Calculated properties

a-InGaZnO (In:Ga:Zn = 2:1:1), In atom (neighbours O at 2.11, 2.17, 2.17, 2.18 and 2.21 Å; nearest metal Ga at 3.11 Å; 2.64 Å from the defect) at an O vacancy with one H 3.4 Å away (charge 0; as H on metal; the missing O was bonded to 3 In and 1 Zn; the metals nearest to the vacant site are Ga at 1.7 Å, In at 1.8 Å, In at 2.3 Å, Zn at 2.9 Å and In at 3.6 Å); HSE06 on r²SCAN geometries (remark: a learned potential made the glass; this form is never the stable one in HSE06); s-channel spin population in the atom's projector augmented-wave sphere: 0.005 electrons; p-orbital spin population in the atom's PAW sphere: 0.003 electrons; d-orbital spin population in the atom's PAW sphere: 0.001 electrons
a-InGaZnO (In:Ga:Zn = 1:2:1), In atom (neighbours O at 2.05, 2.18, 2.20, 2.21, 2.21 and 2.49 Å; nearest metal Ga at 3.11 Å; 4.61 Å from the defect) at an O vacancy (charge +1; the missing O was bonded to 3 Ga; nearest metals Ga at 1.8 Å, Ga at 1.9 Å, Ga at 2.2 Å, Zn at 2.8 Å and Ga at 3.5 Å); r²SCAN (remark: a learned potential made the glass; this form is never the stable one in HSE06); s-channel spin population in the atom's projector augmented-wave sphere: 0.002 electrons; p-orbital spin population in the atom's PAW sphere: 0.000 electrons; d-orbital spin population in the atom's PAW sphere: 0.001 electrons
a-InGaZnO (In:Ga:Zn = 1:4:1), Ga atom (neighbours O at 1.86, 1.87, 1.90, 2.00 and 2.00 Å; nearest metal Zn at 3.09 Å; 4.56 Å from the defect) at an O vacancy holding one H (charge 0; as H on metal; the missing O was bonded to 2 Ga; nearest metals Ga at 1.7 Å, Ga at 2.1 Å, Ga at 2.7 Å, Zn at 2.8 Å and Zn at 3.1 Å); LAK on r²SCAN geometries (remark: a learned potential made the glass; it may ionize in a larger cell; this form is never the stable one in HSE06); s-channel spin population in the atom's projector augmented-wave sphere: 0.002 electrons; p-orbital spin population in the atom's PAW sphere: 0.001 electrons; d-orbital spin population in the atom's PAW sphere: 0.000 electrons
a-InGaZnO (In:Ga:Zn = 2:3:1), O atom (neighbours Ga at 1.86 Å (which has 4 O), In at 2.10 Å (4 O), In at 2.27 Å (6 O); 3.09 Å from the defect) at an O vacancy with one H 3.0 Å away (charge 0; as H on metal; the missing O was bonded to 2 In, 1 Ga and 1 Zn; the metals nearest to the vacant site are In at 1.9 Å, In at 2.0 Å, In at 2.6 Å, In at 2.9 Å and In at 3.4 Å); HSE06 on r²SCAN geometries (remark: a learned potential made the glass; the structure isn't a minimum in HSE06; this form is never the stable one in HSE06); s-channel spin population in the atom's projector augmented-wave sphere: 0.009 electrons; p-orbital spin population in the atom's PAW sphere: 0.085 electrons
amorphous form of Ga$_2$O$_3$, Ga atom (neighbours O at 1.89, 1.90 and 1.93 Å; nearest metal Ga at 2.99 Å; 2.29 Å from the defect) with the most spin in its sphere at an O vacancy holding one H (charge 0; as H on metal; the missing O was bonded to 4 Ga; nearest metals Ga at 1.7 Å, Ga at 2.2 Å, Ga at 2.2 Å, Ga at 2.3 Å and Ga at 3.4 Å); HSE06 on r²SCAN geometries (remark: a learned potential made the glass; this form is never the stable one in HSE06); s-channel spin population in the atom's projector augmented-wave sphere: 0.251 electrons; p-orbital spin population in the atom's PAW sphere: 0.118 electrons; d-orbital spin population in the atom's PAW sphere: -0.002 electrons
Ga-Zn-O in the amorphous phase (Ga:Zn at. ratio 1:2), O atom (neighbours Ga at 1.86 Å (which has 4 O), Ga at 1.98 Å (5 O), Zn at 2.02 Å (3 O); 2.98 Å from the defect) at an O vacancy holding one H (charge 0; as H on metal; the missing O was bonded to 1 Ga and 3 Zn; nearest metals Ga at 2.0 Å, Zn at 2.0 Å, Zn at 2.3 Å, Zn at 2.4 Å and Ga at 3.6 Å); r²SCAN (remark: a learned potential made the glass; this form is never the stable one in HSE06); s-channel spin population in the atom's projector augmented-wave sphere: 0.006 electrons; p-orbital spin population in the atom's PAW sphere: 0.051 electrons
a-InGaZnO (In:Ga:Zn = 2:1:2), O atom (neighbours Ga at 1.94 Å (which has 4 O), Zn at 2.05 Å (4 O), In at 2.11 Å (6 O); 2.52 Å from the defect) at an O vacancy holding one H (charge 0; as H on metal; the missing O was bonded to 2 In and 1 Ga; nearest metals Ga at 1.6 Å, In at 1.7 Å, Ga at 3.3 Å, In at 3.4 Å and Zn at 3.5 Å); HSE06 on r²SCAN geometries (remark: a learned potential made the glass; it may ionize in a larger cell; this form is never the stable one in HSE06); s-channel spin population in the atom's projector augmented-wave sphere: 0.006 electrons; p-orbital spin population in the atom's PAW sphere: 0.055 electrons
a-InGaZnO$_4$ at a low density of 5.24 g/cm³, H atom (neighbours Ga at 1.61 Å (which has 3 O); nearest O at 2.77 and 2.77 Å) at an O vacancy holding one H (charge 0; as H on metal; the missing O was bonded to 2 In and 1 Ga; nearest metals Ga at 1.9 Å, In at 2.3 Å, In at 2.4 Å, In at 2.9 Å and Ga at 3.2 Å); HSE06 on r²SCAN geometries (remark: a learned potential made the glass; this form is never the stable one in HSE06); s-channel spin population in the atom's projector augmented-wave sphere: 0.008 electrons
amorphous form of In$_2$O$_3$, O atom (neighbours In at 2.14 Å (which has 5 O), In at 2.21 Å (6 O), In at 2.37 Å (6 O), In at 2.46 Å (5 O), In at 2.65 Å (4 O); 2.51 Å from the defect) at an O vacancy holding one H (charge 0; as H on metal; the missing O was bonded to 4 In; nearest metals In at 2.4 Å, In at 2.5 Å, In at 2.5 Å, In at 2.5 Å and In at 2.6 Å); LAK on r²SCAN geometries (remark: a learned potential made the glass; it may ionize in a larger cell; this form is never the stable one in HSE06); s-channel spin population in the atom's projector augmented-wave sphere: 0.007 electrons; p-orbital spin population in the atom's PAW sphere: 0.086 electrons
In-Zn-O in the amorphous phase (In:Zn at. ratio 2:1), H atom (neighbours In at 1.90 Å (which has 3 O), In at 2.00 Å (5 O); nearest O at 2.80 and 2.85 Å) at an O vacancy holding one H (charge 0; as H on metal; the missing O was bonded to 3 In; nearest metals In at 1.8 Å, In at 2.3 Å, In at 2.3 Å, Zn at 3.1 Å and In at 3.5 Å); r²SCAN (remark: a learned potential made the glass; it may ionize in a larger cell; this form is never the stable one in HSE06); s-channel spin population in the atom's projector augmented-wave sphere: 0.058 electrons
a-InGaZnO (In:Ga:Zn = 10:1:1), In atom (neighbours O at 2.11, 2.12, 2.13, 2.21 and 2.21 Å; nearest metal In at 3.21 Å; 4.72 Å from the defect) at an O vacancy holding one H (charge 0; as H on metal; the missing O was bonded to 4 In; nearest metals In at 1.9 Å, In at 2.0 Å, In at 2.5 Å, In at 2.9 Å and In at 4.1 Å); LAK on r²SCAN geometries (remark: a learned potential made the glass; it may ionize in a larger cell; this form is never the stable one in HSE06); s-channel spin population in the atom's projector augmented-wave sphere: 0.002 electrons; p-orbital spin population in the atom's PAW sphere: 0.001 electrons; d-orbital spin population in the atom's PAW sphere: 0.001 electrons
Ga-Zn-O in the amorphous phase (Ga:Zn at. ratio 5:1), H atom (neighbours Ga at 1.54 Å (which has 3 O), Zn at 2.23 Å (4 O); nearest O at 2.63 and 2.66 Å) at an O vacancy holding one H (charge 0; as H on metal; the missing O was bonded to 2 Ga and 1 Zn; nearest metals Ga at 1.6 Å, Zn at 2.1 Å, Ga at 2.8 Å, Ga at 3.1 Å and Ga at 3.2 Å); HSE06 on r²SCAN geometries (remark: a learned potential made the glass; this form is never the stable one in HSE06); s-channel spin population in the atom's projector augmented-wave sphere: 0.001 electrons